Calculated properties

r2SCAN+rVV10 with HSE06 band edges predicts that a film of tetragonal germanium dioxide (100) on magnesium heptaboride (011) has a valence band offset Ev(GeO2) − Ev(MgB7) of -3.05 eV and a conduction band offset Ec(GeO2) − Ec(MgB7) of -1.45 eV. r2SCAN+rVV10 with HSE06 band edges gives P-3m1 CaO2H2(0001) on P63/mmc WS2(0001) a valence band offset Ev(CaO2H2) − Ev(WS2) of -0.565 eV and a conduction band offset Ec(CaO2H2) − Ec(WS2) of 4.07 eV.